{"compound": "NiPd", "space_group": "No. 129", "system": "double counting: fixed, kelvin: 600", "method": "PBEsol+DMFT at 600 K with a fixed double counting, paramagnetic", "paramagnetic DMFT band gap [eV]": 0.0, "DMFT mass enhancement": 2.3, "linear specific-heat coefficient γ (DMFT, per f.u.) [mJ/(mol K²)]": 37.0, "largest long-lived local moment along one axis in paramagnetic DMFT [Bohr magnetons]": 0.6, "maximum DMFT instantaneous local moment √⟨m_z²⟩ [Bohr magnetons]": 1.07}
{"compound": "RbCdBr3", "space_group": "No. 194", "method": "HSE", "computed smallest direct band-gap energy Eg,dir [eV]": 4.01, "ρ [g/cc]": 4.13, "energy relative to competing phases [meV per atom]": 17, "experiment": "RbCdBr3 (NH4CdCl3 type, Pnma): density 4.68 g/cm³"}